DFT results

transition-state theory on optB88-vdW//r2SCAN+rVV10 (no better than guessing on published processes) gives the initial uptake of tricarbonyl(trimethylenemethane)ruthenium after the inhibitor butylphosphonic acid (100 Pa; a layer with a one-molecule gap in each cell wherever it stays) on clean ruthenium (0001) versus OH-terminated amorphous HfO2 (6.7 OH/nm²) (under 10 Pa of precursor) (remark: r2SCAN+rVV10 missed its lab check on sticking probabilities; first steps on ideal surfaces, not a film's selectivity; one patch of a glass that a learned potential made; the limits are for a further step that takes 1 s or no time; this approach missed its lab check on selectivity; uptake on HfO2 may be too high; uptake on Ru(0001) is rough) a lower bound on the base-10 logarithm of the uptake rate on Ru(0001) relative to HfO2 at 150 °C of -17.8, a lower bound on the base-10 logarithm of the uptake rate on Ru(0001) relative to HfO2 at 250 °C of -14.3, an upper bound on log10 of the uptake-rate ratio, Ru(0001) to HfO2, at 150 °C of -14.5 and an upper bound on log10 of the uptake-rate ratio, Ru(0001) to HfO2, at 250 °C of -9.2.